Computed values

formula, symmetry, method, alloy formation energy referenced to the Fm-3m phases of palladium and rhodium [meV/atom]
PdRh3, Pm-3m, MACE-MPA-0 (machine-learned potential), 87.93